Simulation summary

## silver copper fluoride AgCuF4 [P2_1/c]
GGA-PBE results
shortest distance between two atoms: 1.859 Å

## ordered AlAs0.75Sb0.25 [Cm]
r²SCAN results
shortest distance between two atoms: 2.441 Å